Calculated properties

Within r²SCAN, the F-F pair (F_i–F_i) in diamond cubic Si (charge state 0) (remark: such values missed their lab check; one k-point can split like atoms by about 0.3 eV; the frozen core may make Si's shifts 10 to 20% too large) is found to have a Si 2p core-electron binding energy shift ΔCEBE referenced to defect-free bulk (initial-state model, mean of 2 atoms at a distance of 1.6 Å from the defect centre) of 1.01 eV, a Si 2p core-electron binding energy shift ΔCEBE referenced to defect-free bulk (initial-state model, mean of 4 atoms at a distance of 3.0 Å from the defect centre) of -0.03 eV, a Si 2p core-electron binding energy shift ΔCEBE referenced to defect-free bulk (initial-state model, mean of 2 atoms at a distance of 3.3 Å from the defect centre) of -0.31 eV, a Si 2p core-electron binding energy shift ΔCEBE referenced to defect-free bulk (initial-state model, mean of 4 atoms at a distance of 4.0 Å from the defect centre) of 0.08 eV, a Si 2p core-electron binding energy shift ΔCEBE referenced to defect-free bulk (initial-state model, mean of 2 atoms at a distance of 4.1 Å from the defect centre) of 0.01 eV and a Si 2p core-electron binding energy shift ΔCEBE referenced to defect-free bulk (initial-state model, mean of 2 atoms at a distance of 5.1 Å from the defect centre) of -0.20 eV.